compound, symmetry, case, theory, remark, result
Os₂Al₃, "I4/mmm, no. 139", "free-standing [110] nanowire (d = 0.77 nm), 15 atoms per repeat, as Al9Os6, 300 K, current along the wire", RPBE on rescaled r2SCAN geometries, not checked against measurements, ballistic-limit conductance (chemical potential shift Δμ = -0.2 eV) 5.75 G₀; ballistic-limit conductance (chemical potential shift Δμ = -0.1 eV) 5.92 G₀; ballistic-limit conductance (chemical potential shift Δμ = +0.1 eV) 4.65 G₀; ballistic-limit conductance (chemical potential shift Δμ = +0.2 eV) 2.89 G₀
dissociation of adsorbed Ir(acac)(CO)₂ into adsorbed Ir(acac)(CO) and CO on Ir(111) holding 11.2 Al adatoms per nm², -, "1.61 nm² cell, acac: acetylacetonate", harmonic transition-state theory on rev-vdW-DF2, "this method missed its lab check on clean surfaces' barriers; the surface itself rearranges; a bond is so stretched that an adsorbate may be little more than its pieces; the layer rearranges into a higher form than its reference, and a lower one may exist; it may split as it lands; the search may have missed a lower arrangement of the layer; a lower path, on which other bonds change too, may exist; DFT didn't follow the whole path; may be too fast, as any rise to the separated fragments isn't counted", lg(k_fwd/s⁻¹) at 200 °C 5.8; lg(k_fwd/s⁻¹) at 300 °C 7.1; lg(k_fwd/s⁻¹) at 400 °C 7.9
W, "Pm-3n, no. 223", "A15 structure, in tension along [110], other stresses relaxed", GGA-PBEsol, past the first instability in r2SCAN, tensile Cauchy stress σ at a strain of 17.5% 34.6 GPa; tensile Cauchy stress σ at a strain of 20% 35.3 GPa; tensile Cauchy stress σ at a strain of 22.5% 35.1 GPa; tensile Cauchy stress σ at a strain of 25% 34.6 GPa
amorphous ternary oxide containing indium and gallium in a mole ratio of 1 to 5, -, "O atom (bonded to 3 Ga; 2.89 Å from the defect) at an O vacancy (charge 0; the missing O was bonded to 1 In and 2 Ga; nearest metals Ga at 1.4 Å, In at 2.0 Å, Ga at 2.7 Å, Ga at 2.9 Å and Ga at 3.3 Å)", r²SCAN, not checked against measurements; a learned potential made the glass; with the core hole its sign may differ, "O 1s XPS binding energy shift (initial-state approximation) referenced to the mean of all O sites in the defect-free film 0.61 eV; initial-state contribution to the O 1s binding energy shift, referenced to the same atom with no defect present 0.57 eV"
reaction AlH3(N(CH3)3)* → AlH2(N(CH3)3)* + H* on Al-terminated θ-CuAl2(001) precovered with 1.1 hfac per nm², -, "1.83 nm² cell, hfac: hexafluoroacetylacetonate", harmonic transition-state theory on r2SCAN+rVV10//rev-vdW-DF2, "the same calculation in rev-vdW-DF2 missed its lab check on clean surfaces' barriers; may be too fast, as any rise to the separated fragments isn't counted", lg(k_fwd/s⁻¹) at 200 °C 10.3; lg(k_fwd/s⁻¹) at 300 °C 10.8; lg(k_fwd/s⁻¹) at 400 °C 11.2; decadic logarithm of the reactive sticking coefficient at 300 °C in the absence of blocking by the layer 0.0
the gas-phase dissociative ionization e⁻ + InMe(OtBu) → In(OtBu)⁺ + CH3 + 2 e⁻, -, -, CCSD(T)//ωB97X-D3(BJ), not checked against measurements, thermochemical threshold at 0 K 8.89 eV
ordered Hf₀.₅Zr₀.₅O₂, "Pc, no. 7", "Mg-H pair (Mg_{Hf}–Hᵢ), polar orthorhombic phase, Hf and Zr in alternate (001) planes, charge 0, spin 1/2, about C1 symmetry, nucleus: O with 2 Zr at 2.05 to 2.14 Å and 1 Hf at 2.15 Å, 2.78 Å from the atom with the most spin", HSE, this charge is never the stable one, p contribution to the site's PAW-sphere spin magnetisation 0.020 electrons
amorphous In-Ga oxide (In:Ga = 3:1), -, "O atom (bonded to 4 In; 2.60 Å from the defect) at an O vacancy with one H 3.2 Å away (charge -1; as H on metal; the missing O was bonded to 4 In; the metals nearest to the vacant site are In at 1.8 Å, In at 1.8 Å, In at 2.4 Å, In at 3.8 Å and In at 3.8 Å)", HSE06 on r2SCAN geometries, "such values missed their lab check; a learned potential made the glass; metals trap two of the electrons, and in HSE06 such forms are almost never as stable as charge +1", ¹⁷O quadrupole coupling constant (C_Q) -1.80 MHz
"thermal ALD of ScSi on Sc/Si-terminated ScSi(010) (axes c < a < b) from Sc(Me-amd)3, then SiH4, then H2", -, "doses: 10 Pa for 2 s then 100 Pa for 10 s then 100 Pa for 10 s, with 5 s purges, Me-amd: N,N'-dimethylacetamidinate", a mean-field microkinetic model on RPBE//rev-vdW-DF2 (worse than guessing on published processes), "this model missed its lab check; the model has no silicide that is richer in Si; the model has no sink for the precursor's carbon, so any that stays limits growth; saturation is unsure, as dense layers rebuild the surface; no growth of ScSi; that may be false, as this functional puts deposition too far uphill", net Sc loading per cycle at T = 100 °C 0.00 atoms/nm²; net Sc loading per cycle at T = 200 °C 0.00 atoms/nm²; net Sc loading per cycle at T = 300 °C 0.00 atoms/nm²; net Sc loading per cycle at T = 400 °C 0.00 atoms/nm²
TaSi₂, "P6₂22, no. 180", "interstitial B (Bᵢ) diffusion, in the slowest direction, along [001]", r2SCAN + harmonic transition-state theory, "not checked against measurements; most of the impurity would be trapped at vacancies, so a measured diffusivity would be lower", log10 of the diffusion coefficient in m²/s at 100 °C -35.4; log10 of the diffusion coefficient in m²/s at 400 °C -22.2; log10 of the diffusion coefficient in m²/s at 800 °C -16.1; diffusion activation energy Q (from the slope of the Arrhenius plot at 400 °C) 2.18 eV; base-10 logarithm of the Arrhenius prefactor for diffusion in m²/s at 400 °C -5.8
O diffusion along the Σ7 (21-30)[0001] symmetric tilt grain boundary in hcp Ru, -, -, GGA-PBEsol, the same calculation in r2SCAN missed its lab check, segregation energy relative to the most stable site in bulk Ru (negative = favourable) -2.18 eV
an O vacancy with added F near the interface of SiO2 on the polar faces of GaN, -, "1.2 Å into the amorphous SiO2 from interface 1, the Ga face, (0001), of GaN against SiO2", HSE, one site in one model; a metastable level; includes a wider rearrangement of the stack; this method missed its lab check, thermodynamic charge transition level ε(0/-1) referenced to the GaN valence band maximum 2.90 eV
AlN, -, "Tc at the Al position (Tc_{Al}), charge -1, spin 5/2, about C3v symmetry, nucleus: Al with 4 N at 1.84 to 1.91 Å, 3.12 Å from the atom with the most spin, mean of 6 alike", r2SCAN on HSE06 geometries, -, ²⁷Al nuclear quadrupole coupling constant (NQCC) -4.19 MHz; N↑ − N↓ in the atom's Voronoi cell 0.031 electrons
"Rh(100) slab, initially bare, with S surface coverage of 10.5 atoms per square nanometre", -, 1.15 nm² cell, r2SCAN+rVV10, "a rebuilt layer, which a real surface needn't reach; from a provisional projection; its electronic state is in doubt; r2SCAN+rVV10's magnetism here may be an artefact", "baseline mean ICOHP per surviving Rh–Rh back bond, prior to modification, surface Rh that goes on to bond 2 added S -1.29 eV; bond-averaged ICOHP for intact back bonds from surface Rh with 2 added S to neighboring Rh, after modification -1.03 eV"
adsorbate-free Pt(111), -, "surface Pt atom (bonded to H and 9 Pt; level with the adsorbate-free surface's top heavy atom; one of 3 alike) beside the adsorbed product of the step Pt(MeCp)Me3 → C9H15Pt* + H* (Pt(MeCp)Me3 dissociates at a C-H bond of the ring's methyl), coverage 0.94 per nm²", RPBE ΔSCF on r2SCAN+rVV10 geometries, "its lab check passed, but had no case like this; the program warned about the relaxation's electronic state; the product may have lower forms", "Pt 4f7/2 binding energy (referenced to the Fermi level, calibrated to one measured line) 70.87 eV; platinum 4f7/2 core-electron binding energy shift (ΔCEBE) from the same level in the substrate -0.20 eV"
β-Ga2O3, C2/m, "F on O's site next to Fe on Ga's site, charge 0, spin 2, on the O site with 3 Ga at a mean 1.91 Å and the Ga site with 6 O at a mean 2.00 Å, about C1 symmetry, nucleus: O with 3 Ga at 1.86 to 2.01 Å and 1 Fe at 2.19 Å, 2.19 Å from the atom with the most spin, mean of 2 alike", HSE, "the sign means little, as η is near 1", ¹⁷O NQCC -3.12 MHz; nuclear quadrupole coupling asymmetry η 0.91
a 4-atom Zn cluster on Ti(0001), -, "lowest form found, unreacted with the surface", r2SCAN+rVV10, "this method missed its lab check; a larger cell may hold a lower, longer shape; the slab's magnetism may be an artefact; a cluster changed between flat and heaped in this method", binding energy per atom relative to isolated adatoms (positive = bound) 0.16 eV; energy cost of splitting off one atom as an isolated adatom 0.17 eV; energy per atom relative to the bulk metal -0.19 eV; mean adsorption energy per atom relative to free atoms (positive = exothermic) 1.87 eV; energy required to break up into separate 2- and 2-atom clusters on the surface 0.28 eV
(101) face of α-cristobalite (SiO₂) bearing 4.9 single silanols (≡Si–OH) per square nanometre, -, "reaction O-In(acac)2* + H2O → O-In(OH)(acac)* + Hacac (co-reactant's ligand exchange; following O-H* + In(acac)3 → O-In(acac)2* + Hacac; the grafted In is bonded to one O and one OH of the surface), 1.63 nm² cell", r2SCAN+rVV10, "this method missed its lab check on barriers; a higher saddle may lie on the way; a lower path may exist; the path ends above the lowest product, and the step's own rise may be far lower", "largest energy rise from any state to any later state along the reaction coordinate, including product desorption 2.46 eV"
gaseous MgCp(tBu), -, name: (tert-butyl)(cyclopentadienyl)magnesium, ωB97M-V//ωB97X-D3(BJ), -, "contribution of carbon 2p atomic orbitals to the molecular orbital that loses an electron on vertical ionization 62 %; contribution of hydrogen 1s atomic orbitals to the molecular orbital that loses an electron on vertical ionization 19 %; contribution of magnesium 3s atomic orbitals to the molecular orbital that loses an electron on vertical ionization 12 %; r_rms (ionized orbital, vertical ionization) 1.7 Å"
zircon (ZrSiO₄), -, "interstitial Al (Alᵢ) diffusion, path: the lowest for long-range travel along one line, charge +3", GGA-PBEsol, not checked against measurements, "minimum eigenvalue of ΔP_ij = P_ij(saddle) − ⟨P_ij(ground state)⟩, averaged over orientations, P being the elastic dipole tensor (positive for expansion) 0.3 eV; intermediate principal value of the saddle-point elastic dipole tensor relative to the orientation-averaged ground state (positive = expansive) 3.8 eV; highest principal value of the activation elastic dipole tensor (saddle point minus orientation-averaged ground state, positive for expansion) 4.6 eV"
baddeleyite-type HfO₂, -, "Ba-Ta pair (Ba_{Hf}–Ta_{Hf}), charge -2, spin 1/2, about C1 symmetry, nucleus: Hf with 7 O at 2.04 to 2.24 Å, 4.02 Å from the atom with the most spin", PBEsol on HSE06 geometries, hardly checked against measurements for such a metal; the isotropic part lacks core polarization, isotropic hyperfine coupling constant of ¹⁷⁷Hf 6.58 MHz; ¹⁷⁷Hf dipolar HFC A_dip (A∥ = A_iso + 2A_dip) 0.50 MHz
an O vacancy near the interface of Al-doped HfO2/SiO2 on Si(001), -, "0.8 Å into the amorphous SiO2 from interface 2, the first interface of SiO2 with HfO2, total charge 0, reaction: Si-Si + H2 → Si-H + H-Si", RPBE, one path at one site in one model; may include a change elsewhere in the stack; not checked against measurements, "E_a,fwd 2.66 eV; activation energy of the reverse reaction 2.48 eV; E_FS − E_IS 0.18 eV"
NbF5 adsorbed on Si-terminated NbSi2(10-12) precovered with 13.7 F per nm², -, 1.53 nm² cell, RPBE//rev-vdW-DF2, the same calculation in rev-vdW-DF2 missed its lab check on clean surfaces; the surface itself rearranges; an adsorbed state may be short-lived; it may split as it lands; may include a further rebuilding of the surface, adsorption energy E_ads (negative = bound) 0.18 eV
amorphous ternary oxide containing indium and gallium in a mole ratio of 1 to 1, -, "Ga atom (neighbours O at 1.86, 1.87 and 1.90 Å; H at 1.61 Å; nearest metal Ga at 3.18 Å; 1.61 Å from the defect) at an O vacancy holding one H (charge +1; as H on metal; the missing O was bonded to 3 In and 1 Ga; nearest metals Ga at 1.9 Å, In at 2.3 Å, In at 2.6 Å, In at 2.7 Å and Ga at 3.6 Å)", HSE06 ΔSCF on r2SCAN geometries, "not checked against measurements; a learned potential made the glass; without the cell's charged background, about 0.2 eV higher per unit of positive charge", ΔBE(Ga 2p) relative to the Ga mean in the defect-free film 0.84 eV
HfSiO₄, "I4₁/amd, no. 141", "Al-Ti pair (Al_{Si}–Ti_{Hf}), charge +1, spin 1, about C1 symmetry, nucleus: O with 1 Si at 1.65 Å, 1 Hf at 2.18 Å and 1 Ti at 2.29 Å, 4.03 Å from the atom with the most spin", DD-PBE0 on HSE06 geometries, "the sign means little, as η is near 1", ¹⁷O NQCC 3.99 MHz
Hf diffusion along the coincidence interface of Cu(111) with Ta-terminated WC-type TaN(0001), -, "matched at 4:3 surface cells, rotated by 30°, TaN strained by -0.6% and -0.6%", RPBE, the same calculation in r2SCAN missed its lab check; an idealized interface, segregation energy relative to the most stable site in bulk Cu (negative = favourable) -0.27 eV
WO₃ with an amorphous structure, -, "reaction W-O + HBr → W-Br + H-O of one molecule with one W-O bond, at one 1.69 Å bond picked as typical, with the attacked W bonded to 5 O, and the leaving O to 1 W", transition-state theory on r2SCAN+rVV10, "not checked against measurements; a learned potential made the glass; its cells are open ones, with large voids; the search is unsure in glasses with a metal; the attacked bond doesn't fully break; no tunnelling or back reaction", "base-10 logarithm of the unimolecular rate constant in s⁻¹ for reaction of the pre-reactive complex at 400 °C 3.7; base-10 logarithm of the per-bond reaction rate in s⁻¹ under equilibrium with the gas phase (p = 1 bar, T = 400 °C) 0.3; base-10 logarithm of the unimolecular rate constant in s⁻¹ for reaction of the pre-reactive complex at 900 °C 6.9; base-10 logarithm of the per-bond reaction rate in s⁻¹ under equilibrium with the gas phase (p = 1 bar, T = 900 °C) 2.4"
N-vacancy defect near the interface between Si₃N₄ and GaN(1-100), -, "1.6 Å into the GaN from interface 2, at a site bonded to 4 Ga", HISS, one site in one model; the same calculation in HSE06 missed its lab check, effective U for charge state +1 2.27 eV; effective U for charge state 0 0.01 eV; effective U for charge state -1 1.26 eV
amorphous 1:3:6 indium-gallium-zinc oxide, -, "O atom (neighbours Ga at 1.84 Å (which has 4 O), Zn at 1.93 Å (4 O), In at 2.21 Å (6 O); 3.0 Å from the defect) at an O vacancy (charge +2; the missing O was bonded to 1 Ga and 3 Zn; nearest metals Zn at 2.0 Å, Zn at 2.0 Å, Ga at 2.2 Å, Zn at 2.8 Å and Ga at 3.0 Å), 1 eV broadening, energy scale calibrated to ZnO's measured peak", r2SCAN with a full core hole, such values missed their lab check; a learned potential made the glass; includes a lasting rearrangement of the glass, "E_onset (O K-edge, σ = 0.25 Mb) 531.67 eV; centre of gravity of the oxygen K-edge X-ray absorption spectrum over 528–548 eV 538.57 eV; X-ray absorption peak energy E_p (O K edge, 1st of 3 peaks) 533.3 eV; O K-edge absorption peak energy (2nd of 3 peaks) 537.3 eV; O K-edge XAS peak energy E_peak (3rd of 3) 544.7 eV"
bare a-Al₂O₃ surface, -, "O atom (bonded to H and C, and to Al of the surface) of intact adsorbed MeOH, coverage 0.90 per nm²", HSE06 ΔSCF on r2SCAN+rVV10 geometries, "not checked against measurements; one small patch, and a learned potential made the glass; at best metastable, as a reacted form is lower", O 1s BE shift from O bonded to H and C in methanol vapor 1.94 eV
an extra Rh atom in amorphous HfAl2O5, -, "charge +1, mean over cells", PBEsol on r2SCAN geometries, "not checked against measurements; a learned potential made the glass; may be too low, as a lower state was found; a lower path may be missing", E_m for migration 10 Å away from the lowest-energy site 2.27 eV
SiCl on Si-terminated Mo₃Si(110) with 11.8 O atoms per nm² preadsorbed, -, 1.35 nm² cell, optB88-vdW//rev-vdW-DF2, "the same calculation in rev-vdW-DF2 missed its lab check on clean surfaces; the surface itself rearranges; the layer rearranges into a higher form than its reference, and a lower one may exist; an adsorbed state may be short-lived; the layer has a lower arrangement that the search missed", "ΔE_f (vs. SiH₄(g), HCl(g), H₂(g)) -0.55 eV"